Simulation summary

At the DD-RSH-CAM with spin-orbit coupling level, Sc2ZnO4 (Pnma, No. 62) shows a computed excess of the least direct gap over the band gap by DD-RSH-CAM of 0.08 eV.
According to DD-RSH-CAM with spin-orbit coupling, ScSe2 (C2/m, No. 12) has a computed excess of the least direct gap over the band gap by DD-RSH-CAM of 0.82 eV.